Calculated properties

r2SCAN run on SrLaAuSTe2 (Cmcm), -1.6% biaxial strain in the (001) plane (remark: without LO-TO splitting) finished: ω_max(Γ) = 225 cm⁻¹
PET-OMAD-S (machine-learned potential) run on InIr2Sn (P4/mmm, #123) (remark: without LO-TO splitting) finished: ω_max(Γ) = 195 cm⁻¹
PET-MAD-S 1.6+D3(BJ) (machine-learned potential) run on I2Sr2Te (P-3m1, #164) (remark: without LO-TO splitting) finished: ω_max(Γ) = 155 cm⁻¹
r2SCAN run on Ge3Si2 (R-3m, #166) (remark: without LO-TO splitting) finished: ω_max(Γ) = 482 cm⁻¹
r2SCAN run on Ca2Ga4O7S (R3m, #160) (remark: without LO-TO splitting) finished: ω_max(Γ) = 691 cm⁻¹
HSE06 run on 2H-Au, uniaxial [11-20] strain of +1% (remark: doubtful: the k-mesh, or the interpolation on it, may be too coarse; without LO-TO splitting) finished: ω_max(Γ) = 139 cm⁻¹
GAM run on La2O2PSbZn2 (P4mm, #99), uniaxial [100] strain of +3% (remark: without LO-TO splitting) finished: ω_max(Γ) = 376 cm⁻¹
PET-OMAD-S+D3(BJ) (machine-learned potential) run on As2In4NSb (I-42m, #121), under an applied pressure of 0.5 GPa (remark: without LO-TO splitting) finished: ω_max(Γ) = 505 cm⁻¹
PBEsol run on Ga2In3Rh (Immm, #71), keeping the Mg3RhGa2 lattice (remark: without LO-TO splitting) finished: ω_max(Γ) = 222 cm⁻¹
PET-OMat-S (machine-learned potential) run on Al3N2P (Imm2, #44) (remark: without LO-TO splitting) finished: ω_max(Γ) = 640 cm⁻¹
r2SCAN run on AgAsLu2Se2 (I-4m2, #119) (remark: without LO-TO splitting) finished: ω_max(Γ) = 202 cm⁻¹
PBEsol run on S5V2 (C2/c, #15), keeping the Ta2S5 lattice (remark: without LO-TO splitting) finished: ω_max(Γ) = 422 cm⁻¹
PET-OMAD-S (machine-learned potential) run on FOY (Pnma, #62) (remark: without LO-TO splitting) finished: ω_max(Γ) = 577 cm⁻¹
PET-MAD-S 1.6 (machine-learned potential) run on MgSiZr2 (P4/mmm, #123) (remark: without LO-TO splitting) finished: ω_max(Γ) = 327 cm⁻¹
PET-OMAD-S (machine-learned potential) run on Zr2N (P42/mnm) (remark: without LO-TO splitting) finished: ω_max(Γ) = 527 cm⁻¹
HISS run on BaF6Si (R-3m, #166) (remark: without LO-TO splitting) finished: ω_max(Γ) = 737 cm⁻¹
MACE-MPA-0+D3(BJ) (machine-learned potential) run on GaInSeTe (P3m1, #156), biaxially strained by -1.5% in the (0001) plane, cell otherwise fixed (remark: without LO-TO splitting) finished: ω_max(Γ) = 250 cm⁻¹
BEEF-vdW run on Al2NP (P3m1, #156) (remark: without LO-TO splitting) finished: ω_max(Γ) = 715 cm⁻¹
PBEsol run on Co4MnY (F-43m, #216) (remark: without LO-TO splitting) finished: ω_max(Γ) = 330 cm⁻¹
r2SCAN run on Ba2GeMg3 (R-3m, #166) (remark: without LO-TO splitting) finished: ω_max(Γ) = 267 cm⁻¹
PBEsol run on CuN2S2Sc3 (P-4m2, #115), keeping the CuIn3N2S2 lattice (remark: without LO-TO splitting) finished: ω_max(Γ) = 534 cm⁻¹
LDA run on Cl3Cs2Tl (Immm, #71), +1.5% biaxial strain parallel to (001) (remark: without LO-TO splitting) finished: ω_max(Γ) = 146 cm⁻¹
PBEsol run on Ag6InSn (P-6m2, #187) (remark: without LO-TO splitting) finished: ω_max(Γ) = 167 cm⁻¹
PET-OMat-S+D3(BJ) (machine-learned potential) run on Au2C2N2OS (Pm, #6), +1% biaxial strain parallel to (001) (remark: without LO-TO splitting) finished: ω_max(Γ) = 2231 cm⁻¹